r²SCAN run on Nb5Ge3 (P63/mcm) finished: niobium 4d density of states at the Fermi energy per eV per niobium atom = 0.76, germanium 4s density of states at the Fermi energy per eV per germanium atom = 0.015, germanium 4p density of states at the Fermi energy per eV per germanium atom = 0.084
r2SCAN+rVV10 run on C2H7NO3S (P21/c) finished: mean atoms-in-molecules (AIM) basin volume for C = 8.4 Å^3, mean atoms-in-molecules (AIM) basin volume for H = 4.3 Å^3, mean atoms-in-molecules (AIM) basin volume for O = 16.7 Å^3, mean atoms-in-molecules (AIM) basin volume for N = 12.1 Å^3, mean atoms-in-molecules (AIM) basin volume for S = 5.1 Å^3
r²SCAN run on Pd8Al2Ge (Immm) finished: interband ε2 averaged over 800–2500 nm = 41
r²SCAN run on scandium zirconate (Sc4Zr3O12) (P-1) finished: effective mass of electrons = 5.40 m_e
r2SCAN+U run on LuNpO3 (Pnma) finished: distance to the convex hull = 13 meV per atom, ρ = 10.68 g/cc
r²SCAN run on RhIr2Pd (R-3m) finished: density of states at the Fermi level = 1.24 per eV per atom
r²SCAN run on La4Cd3In (R-3m) finished: worst-axis ρ0λ = 21.2 ×10⁻¹⁶ Ω m², charge-current spin polarization Pj = -14 %
r2SCAN+rVV10 run on Rb3Y3HfSe8 (R-3m) finished: Vzz at the Hf nucleus = 0.59 ×10²¹ V/m², ηQ(Hf) = 0.00, Hf quadrupolar coupling magnitude = 48.5 MHz, max. NQR freq. (Hf) = 10.4 MHz
r²SCAN run on Pd4PtCu5 (P4/mmm) finished: formation energy = -0.13 eV/atom
r2SCAN+rVV10 run on C20H22Br2I2N8O4S2 (P-1) finished: distance to the convex hull = 239 meV per atom, cohesion energy = 4.65 eV/atom, ρ = 2.22 g/cc, formation energy with SOC = -0.191 eV/atom
r²SCAN run on Mg3RuO6 (R-3) finished: minimum Ru–O interatomic distance = 1.91 Å, minimum Mg–O interatomic distance = 2.02 Å
r²SCAN run on Ni2RhIr2 (C2/m) finished: worst-axis ρ0λ = 11.0 ×10⁻¹⁶ Ω m²
r²SCAN run on Y4SbS3 (Cmmm) finished: C44 = 33.8 GPa, C55 = 90.7 GPa, C66 = 33.3 GPa
r2SCAN+U run on SrCu(SeO4)2 (P-1) finished: mean Bader effective charge QB of Sr = 1.72 e, mean Bader effective charge QB of Cu = 1.37 e, mean Bader effective charge QB of Se = 2.93 e, mean Bader effective charge QB of O = -1.12 e
r2SCAN+rVV10 run on FrLaMnSe3 (Cmcm) finished: distance to the convex hull = 18 meV per atom, ρ = 5.38 g/cc, formation energy with SOC = -1.693 eV/atom
r²SCAN run on MgRh6SiAs3 (P-6m2) finished: shear elastic modulus = 66.5 GPa, Young's modulus (Y) = 179 GPa, Poisson's ratio ν = 0.35, ρ = 9.11 g/cc, bulk modulus −V(∂P/∂V) = 198 GPa, universal anisotropy index A^U = 0.16